First-principles data

a collision-limit estimate on ωB97M-V//PBE0-D3(BJ) run on gas-phase reaction CuCp(PH3) → CuCp + PH3 (remark: not checked against measurements) finished: log10 of an upper bound on the high-pressure rate constant in s⁻¹ (200 °C) = -0.5, log10 of an upper bound on the high-pressure rate constant in s⁻¹ (300 °C) = 2.6, log10 of an upper bound on the high-pressure rate constant in s⁻¹ (400 °C) = 4.8
a collision-limit estimate on CCSD(T)//PBE0-D3(BJ) run on gas-phase reaction BMe2(O2CH) → BMe2 + O2CH (remark: not checked against measurements; a large T1 diagnostic; the program warned about an electronic state) finished: log10 of an upper bound on the high-pressure rate constant in s⁻¹ (200 °C) = -41.2, log10 of an upper bound on the high-pressure rate constant in s⁻¹ (300 °C) = -30.4, log10 of an upper bound on the high-pressure rate constant in s⁻¹ (400 °C) = -22.8